First-principles data

Formula; Space group; Theory; Result
Ba2Zn3Sb2O2; I4/mmm; r2SCAN meta-GGA; "interband ε2 at 3 eV 16; interband ε2 at 5 eV 9.5"
Au4In3Sn; Pmm2; r2SCAN meta-GGA; "interband ε2 at 3 eV 7.1; interband ε2 at 5 eV 3.7"
YAgCuTe3; P21/m; r2SCAN+rVV10; "interband ε2 at 3 eV 9.3; interband ε2 at 5 eV 8.3"
Au4SnSb; F-43m; r2SCAN meta-GGA; "interband ε2 at 3 eV 19; interband ε2 at 5 eV 6.6"
cubic LiYCuIn; F-43m; r2SCAN meta-GGA; "interband ε2 at 3 eV 14; interband ε2 at 5 eV 8.2"
tetragonal NbNiZn2; P4/mmm; r2SCAN meta-GGA; "interband ε2 at 0.5 eV 55; interband ε2 at 0.75 eV 48; interband ε2 at 1 eV 33; interband ε2 at 1.25 eV 18; interband ε2 at 1.5 eV 13; interband ε2 at 2 eV 12"
orthorhombic TiFeCoNi; Pmmm; r2SCAN meta-GGA; "interband ε2 at 0.5 eV 24; interband ε2 at 0.75 eV 19; interband ε2 at 1 eV 20; interband ε2 at 1.25 eV 24; interband ε2 at 1.5 eV 33; interband ε2 at 2 eV 41"
tetragonal Ru5Al4Ge; P4/mmm; r2SCAN meta-GGA; "interband ε2 at 0.5 eV 18; interband ε2 at 0.75 eV 5.5; interband ε2 at 1 eV 2.8; interband ε2 at 1.25 eV 1.9; interband ε2 at 1.5 eV 1.4; interband ε2 at 2 eV 3.7"
cubic Y4AlSe3; Pm-3m; r2SCAN meta-GGA; "interband ε2 at 0.5 eV 23; interband ε2 at 0.75 eV 35; interband ε2 at 1 eV 19; interband ε2 at 1.25 eV 21; interband ε2 at 1.5 eV 12; interband ε2 at 2 eV 7.4"
hexagonal Li3Zn2Sn4; P63/mmc; r2SCAN meta-GGA; "interband ε2 at 0.5 eV 42; interband ε2 at 0.75 eV 20; interband ε2 at 1 eV 16; interband ε2 at 1.25 eV 14; interband ε2 at 1.5 eV 11; interband ε2 at 2 eV 15"
monoclinic Ca3Pd2P4; C2/m; r2SCAN meta-GGA; "interband ε2 at 3 eV 11; interband ε2 at 5 eV 6.5"
monoclinic Ba4Ir3O10; P21/c; r2SCAN meta-GGA; "interband ε2 at 3 eV 2.1; interband ε2 at 5 eV 3.1"